Q: What does r2SCAN+rVV10 give for BaCaNi3 (P3m1)?
A: The electric field gradient Vzz at Ba is -14.1 ×10²¹ V/m², the asymmetry parameter of the electric field gradient at Ba is 0.00, the absolute value of the nuclear quadrupole coupling constant of barium is 80.3 MHz, the highest zero-field quadrupole resonance frequency of the Ba nuclei is 40.1 MHz, the electric field gradient Vzz at Ca is -1.55 ×10²¹ V/m² and the asymmetry parameter of the electric field gradient at Ca is 0.00.

Q: What does DFT (r2SCAN) give for CaAgAuSn (F-43m)?
A: The absorption cross section per particle volume (C_abs/V) for a small sphere immersed in water, 400 to 700 nm is 20 μm²/μm³ and the absorption cross section per particle volume (C_abs/V) for a small sphere immersed in water, 700 to 1350 nm is 4.1 μm²/μm³.